DFT-r2SCAN predicts that Fr3RbCu4 in Pmmm has a longest Cu bond length in the first coordination shell of 4.412 Å.
DFT-r2SCAN gives TaW3Cu2 in Cmmm (ε_[010] = -1.5%, uniaxial) a longest Cu bond length in the first coordination shell of 3.281 Å and an average strain perpendicular to the loading direction of 0.471 %.
DFT-r2SCAN predicts that Pt8Cu3AgGa4 in Immm (under 5 GPa) has a longest Cu bond length in the first coordination shell of 2.941 Å and a ΔV/V_0 of -2.235 %.
DFT-r2SCAN gives Ag3Cu3Pt in Cmcm (+1% biaxial strain in the (100) plane) a longest Cu bond length in the first coordination shell of 3.118 Å and a strain perpendicular to the (100) plane of -1.153 %.
DFT-r2SCAN gives ZrCuAl in Imma (ε_[010] = -3%, uniaxial) a longest Cu bond length in the first coordination shell of 2.575 Å and an average strain perpendicular to the loading direction of 0.631 %.
DFT-r2SCAN predicts that Au7AgCuSn3 in Imm2 (ε_[010] = -1.2%, uniaxial) has a longest Cu bond length in the first coordination shell of 2.970 Å and an average strain perpendicular to the loading direction of 0.521 %.
DFT-r2SCAN predicts that Cu3Ni3Sn2 in Pm (+2.4% isotropic strain within the (010) plane) has a longest Cu bond length in the first coordination shell of 2.957 Å and a strain perpendicular to the (010) plane of -2.088 %.
DFT-r2SCAN gives Pd5Cu in Cmmm (+1.5% isotropic strain within the (001) plane) a longest Cu bond length in the first coordination shell of 2.749 Å and a strain perpendicular to the (001) plane of -2.196 %.